[B3LYP-D4/C-PCM with no outer waters] aqueous [Ru(H2PO4)3(H2O)3], octahedral, doublet, ligand bound by 3 phosphoryl O, protonated at phosphoryl O ×6; ligand, in any protonation state: phosphate: shortest Ru–phosphoryl O bond distance = 2.010 Å, maximum Ru–O_phosphoryl distance = 2.025 Å, shortest Ru–O(aqua) bond length = 2.089 Å, longest Ru–OH2 bond length = 2.101 Å